Computed values

polar orthorhombic (Pca21) ZrO2 with uncompensated vacancies on 3.12% of the O sites, (111) film at 0% biaxial strain, Zr32O62 cell, single domain, axis 1 the long one and 3 along the polarization as counted from fluorite
functional: r2SCAN+rVV10
remark: not checked against measurements
effective piezoelectric coefficient d33,f of a clamped film along the film normal: -2.19 pm/V

Hf₀.₅Zr₀.₅O₂ (polar orthorhombic Pca2₁) doped with Y on 6.25% of the cation sublattice and charge-balanced by vacancies on 1.56% of O sites, (001) film at -1% biaxial strain, one quasi-random Hf15Zr15Y2O63 cell, single domain, axis 1 the long one and 3 along the polarization as counted from fluorite
functional: r²SCAN
remark: not checked against measurements
effective piezoelectric coefficient d33,f of a clamped film along the film normal: -2.45 pm/V

wurtzite-type Zn₀.₆₇Mg₀.₃₃O containing Sn at 2.08% of cation sites and charge-balancing cation vacancies at 2.08% of cation sites, stress-free, one quasi-random Zn30Mg16SnO48 cell, single domain
functional: r2SCAN+rVV10
remark: this method missed its lab check; linear only in small strains; functionals disagree widely
effective thin-film piezoelectric constant d33,f, clamped in plane, along c: 21.85 pm/V

Ti-alloyed polar Pca2₁ HfO₂ with Ti on 6.25% of cation sites, (111) film at +1% biaxial strain, one quasi-random Hf30Ti2O64 cell, single domain, axis 1 the long one and 3 along the polarization as counted from fluorite
functional: r²SCAN
remark: not checked against measurements
effective piezoelectric coefficient d33,f of a clamped film along the film normal: -2.12 pm/V

w-ZnO, (0001) film at +2% biaxial strain, single domain
functional: r2SCAN+rVV10
remark: not checked against measurements; may be wrong, to judge by measurements
effective piezoelectric coefficient d33,f of a clamped film along the film normal: 9.01 pm/V

wz-AlN with a cation-site Lu concentration of 16.7%, (0001) film at 0% biaxial strain, one quasi-random Al40Lu8N48 cell, single domain
functional: r²SCAN
remark: the same calculation in r2SCAN+rVV10 missed its lab check
effective piezoelectric coefficient d33,f of a clamped film along the film normal: 6.18 pm/V

polar orthorhombic (Pca21) Hf₀.₅Zr₀.₅O₂, (101) film at +1% biaxial strain, one quasi-random Hf16Zr16O64 cell, single domain, axis 1 the long one and 3 along the polarization as counted from fluorite
functional: GGA-PBEsol
remark: not checked against measurements
effective piezoelectric coefficient d33,f of a clamped film along the film normal: -3.10 pm/V

wz-AlN with a cation-site Gd concentration of 33.3%, (0001) film at 0% biaxial strain, one quasi-random Al32Gd16N48 cell, single domain
functional: r²SCAN
remark: the same calculation in r2SCAN+rVV10 missed its lab check
effective piezoelectric coefficient d33,f of a clamped film along the film normal: 7.38 pm/V

ZrO₂ (polar orthorhombic Pca2₁) doped with Al on 6.25% of the cation sublattice and charge-balanced by vacancies on 1.56% of O sites, (001) film at -1% biaxial strain, one quasi-random Zr30Al2O63 cell, single domain, axis 1 the long one and 3 along the polarization as counted from fluorite
functional: r²SCAN
remark: not checked against measurements
effective piezoelectric coefficient d33,f of a clamped film along the film normal: -2.77 pm/V

polar orthorhombic (Pca21) HfO2 with Sc on 6.25% of the cation sites and compensating vacancies on 1.56% of the O sites, (001) film at -1% biaxial strain, one quasi-random Hf30Sc2O63 cell, single domain, axis 1 the long one and 3 along the polarization as counted from fluorite
functional: GGA-PBEsol
remark: not checked against measurements
effective piezoelectric coefficient d33,f of a clamped film along the film normal: -2.27 pm/V

polar orthorhombic (Pca21) HfO2 with Y on 6.25% of the cation sites and compensating vacancies on 1.56% of the O sites, (001) film at +3% biaxial strain, one quasi-random Hf30Y2O63 cell, single domain, axis 1 the long one and 3 along the polarization as counted from fluorite
functional: GGA-PBEsol
remark: not checked against measurements
effective piezoelectric coefficient d33,f of a clamped film along the film normal: -8.61 pm/V

wz-GaN with a cation-site La concentration of 16.7%, (0001) film at +3% biaxial strain, one quasi-random Ga40La8N48 cell, single domain
functional: LDA
remark: the same calculation in r2SCAN+rVV10 missed its lab check
effective piezoelectric coefficient d33,f of a clamped film along the film normal: 5.31 pm/V

Ca-Zr co-doped wurtzite AlN with 8.33% Ca and 8.33% Zr on the cation sites, (0001) film at +1% biaxial strain, one quasi-random Al40Ca4Zr4N48 cell, single domain
functional: r2SCAN+rVV10
remark: this method missed its lab check
effective piezoelectric coefficient d33,f of a clamped film along the film normal: 7.43 pm/V

polar orthorhombic (Pca21) HfO2 with uncompensated vacancies on 3.12% of the O sites, (001) film at +2% biaxial strain, Hf32O62 cell, single domain, axis 1 the long one and 3 along the polarization as counted from fluorite
functional: r²SCAN
remark: not checked against measurements
effective piezoelectric coefficient d33,f of a clamped film along the film normal: -6.29 pm/V

HfO₂ (polar orthorhombic Pca2₁) doped with Ca on 6.25% of the cation sublattice and charge-balanced by vacancies on 3.12% of O sites, (001) film at +2% biaxial strain, one quasi-random Hf30Ca2O62 cell, single domain, axis 1 the long one and 3 along the polarization as counted from fluorite
functional: r²SCAN
remark: not checked against measurements
effective piezoelectric coefficient d33,f of a clamped film along the film normal: -5.41 pm/V

wz-AlN with a cation-site La concentration of 33.3%, (0001) film at -2% biaxial strain, one quasi-random Al32La16N48 cell, single domain
functional: GGA-PBEsol
remark: the same calculation in r2SCAN+rVV10 missed its lab check
effective piezoelectric coefficient d33,f of a clamped film along the film normal: 3.69 pm/V

wz-Al₀.₆₇Sc₀.₃₃N with a cation-site Ga concentration of 8.33%, (0001) film at -2% biaxial strain, one quasi-random Al28Sc16Ga4N48 cell, single domain
functional: LDA
remark: the same calculation in r2SCAN+rVV10 missed its lab check
effective piezoelectric coefficient d33,f of a clamped film along the film normal: 7.75 pm/V

Zn-Si co-doped wurtzite GaN with 8.33% Zn and 8.33% Si on the cation sites, (0001) film at -2% biaxial strain, one quasi-random Ga40Zn4Si4N48 cell, single domain
functional: GGA-PBEsol
remark: the same calculation in r2SCAN+rVV10 missed its lab check
effective piezoelectric coefficient d33,f of a clamped film along the film normal: 1.19 pm/V

wz-ZnO with a cation-site Be concentration of 8.33%, (0001) film at -2% biaxial strain, one quasi-random Zn44Be4O48 cell, single domain
functional: GGA-PBEsol
remark: the same calculation in r2SCAN+rVV10 missed its lab check
effective piezoelectric coefficient d33,f of a clamped film along the film normal: 3.68 pm/V

polar orthorhombic (Pca21) Hf0.5Zr0.5O2 with Ca on 3.12% of the cation sites and compensating vacancies on 1.56% of the O sites, (001) film at -2% biaxial strain, one quasi-random Zr16Hf15CaO63 cell, single domain, axis 1 the long one and 3 along the polarization as counted from fluorite
functional: r2SCAN+rVV10
remark: not checked against measurements; functionals disagree widely
effective piezoelectric coefficient d33,f of a clamped film along the film normal: -1.96 pm/V

Zn-Zr co-doped wurtzite AlN with 16.7% Zn and 16.7% Zr on the cation sites, (0001) film at -1% biaxial strain, one quasi-random Al32Zn8Zr8N48 cell, single domain
functional: LDA
remark: the same calculation in r2SCAN+rVV10 missed its lab check
effective piezoelectric coefficient d33,f of a clamped film along the film normal: 7.21 pm/V

Pca2₁ Hf₀.₅Zr₀.₅O₂ with Y on 6.25% and Ta on 6.25% of the cation sites, (001) film at -2% biaxial strain, one quasi-random Hf14Zr14Y2Ta2O64 cell, single domain, axis 1 the long one and 3 along the polarization as counted from fluorite
functional: GGA-PBEsol
remark: not checked against measurements
effective piezoelectric coefficient d33,f of a clamped film along the film normal: -2.12 pm/V

Ce-alloyed polar Pca2₁ HfO₂ with Ce on 6.25% of cation sites, (111) film at +3% biaxial strain, one quasi-random Hf30Ce2O64 cell, single domain, axis 1 the long one and 3 along the polarization as counted from fluorite
functional: GGA-PBEsol
remark: not checked against measurements; functionals disagree widely
effective piezoelectric coefficient d33,f of a clamped film along the film normal: -0.33 pm/V

Hf₀.₅Zr₀.₅O₂ (polar orthorhombic Pca2₁) doped with Sb on 18.8% of the cation sublattice and charge-balanced by vacancies on 4.69% of O sites, stress-free, one quasi-random Hf13Zr13Sb6O61 cell, single domain, axis 1 the long one and 3 along the polarization as counted from fluorite
functional: r²SCAN
remark: not checked against measurements
effective thin-film piezoelectric constant d33,f, clamped in plane, along c: -3.67 pm/V